| crystal | symmetry | theory | formation energy [eV atom⁻¹] |
|---|---|---|---|
| EuLu2Se4 | No. 62 | PBE+U | -2.19 |